Calculated properties

## ZnCdO₂ (112̄0) surface (space group P3m1, trigonal), 6.9 Å thick film
DFT (PBEsol) results
valence band maximum below the vacuum level: 5.92 eV

## NaSbO₂ (110) surface (space group C2/c, monoclinic), 9.2 Å thick film
DFT (r2SCAN) results
valence band maximum below the vacuum level: 4.20 eV

## GaIn₃Se₄ (space group Pm, monoclinic), 2D slab, 2 monolayers
PBE+D3(BJ) results
remark: doubtful
valence band maximum below the vacuum level: 5.69 eV

## GaInP₂ (112̄0) surface (space group P3m1, trigonal), 6.0 Å thick film
DFT (PBEsol) results
valence band maximum below the vacuum level: 5.55 eV